Simulation summary

MgZn2Se3 (P3m1) by r2SCAN → formation energy from the elements -1.04 eV atom⁻¹
Pt2IrCu3 (P4/mmm) by HSE06 → formation energy from the elements 0.02 eV atom⁻¹
Y2B3C (Imm2) by HSE06 → formation energy from the elements -0.52 eV atom⁻¹
Sn3Ge3Se3STe2 (Cm) by r2SCAN → formation energy from the elements -0.23 eV atom⁻¹
TaGeSb (P4/nmm) by PET-OMat-S (machine-learned potential) → formation energy from the elements -0.19 eV atom⁻¹
Li2InAlTe4 (I-4) by MS2 (remark: doubtful: it includes the strain energy of another functional's geometry) → formation energy from the elements -0.72 eV atom⁻¹
Ga3AlN3As (P3m1) by PBEsol → formation energy from the elements -0.35 eV atom⁻¹
Pb2Sn2S3Te (Cm) by PBEsol → formation energy from the elements -0.44 eV atom⁻¹
Sr2LuWO6 (C2/m) by PBEsol → formation energy from the elements -2.93 eV atom⁻¹
Pb6S5 (C2/m) by LDA (remark: doubtful: it includes the strain energy of another functional's geometry) → formation energy from the elements -0.45 eV atom⁻¹
K2MgH3F (Immm) by r2SCAN → formation energy from the elements -1.10 eV atom⁻¹
Mo4Pt3Cu (Cmm2) by PBEsol → formation energy from the elements -0.22 eV atom⁻¹
HfZrMoIr (P4mm) by HSE06 → formation energy from the elements -0.56 eV atom⁻¹
Sr2Co6AlGa3 (P-6m2) by SevenNet-0 (machine-learned potential) → formation energy from the elements -0.20 eV atom⁻¹
Si4Ge3Sn (P3m1) by PBEsol → formation energy from the elements 0.08 eV atom⁻¹
Sc2MnNbO7 (Cm) by PBEsol → formation energy from the elements -2.84 eV atom⁻¹
Cd3Hg3SeTe5 (Pmm2) by PBEsol → formation energy from the elements -0.28 eV atom⁻¹
InAl3P3As (R3m) by PET-OMat-S (machine-learned potential) → formation energy from the elements -0.47 eV atom⁻¹
Nb6RuIr (Pm-3) by r2SCAN → formation energy from the elements -0.38 eV atom⁻¹
Fe6PbSi (P4/mmm) by r2SCAN (remark: doubtful: it relaxed to a cell whose proportions differ from the given one's by over 8%) → formation energy from the elements 0.12 eV atom⁻¹
LiSr2AsO (P4/mmm) by r2SCAN → formation energy from the elements -1.88 eV atom⁻¹
Mn2FeAl (P4/mmm) by PBEsol → formation energy from the elements -0.08 eV atom⁻¹
HgHf2Ti (P4/mmm) by LDA → formation energy from the elements -0.14 eV atom⁻¹
In3GaPAs3 (R3m) by r²SCAN+D4 (remark: doubtful: it includes the strain energy of another functional's geometry) → formation energy from the elements -0.35 eV atom⁻¹
Pd7Sn (Fm-3m) by MACE-MPA-0 (machine-learned potential) → formation energy from the elements -0.25 eV atom⁻¹
MgCd2Hg3Te6 (P3m1) by PET-MAD-S 1.6+D3(BJ) (machine-learned potential) → formation energy from the elements -0.45 eV atom⁻¹
Fe2Co3Ni (C2/m) by WC (remark: doubtful: it includes the strain energy of another functional's geometry) → formation energy from the elements 0.01 eV atom⁻¹
ZrTiAu (I4mm) by MS-B86bl → formation energy from the elements -0.46 eV atom⁻¹
Cs2AgRhCl6 (P-3m1) by r2SCAN → formation energy from the elements -1.45 eV atom⁻¹
CsBrCl2 (R-3m) by LDA (remark: doubtful: it includes the strain energy of another functional's geometry) → formation energy from the elements -1.36 eV atom⁻¹
TiSn3S6Te2 (P3m1) by r²SCAN+D3(BJ)+SOC → formation energy from the elements -0.66 eV atom⁻¹
InAl2BSb4 (R3m) by vdW-DF3-opt2 (remark: doubtful: it includes the strain energy of another functional's geometry) → formation energy from the elements 0.15 eV atom⁻¹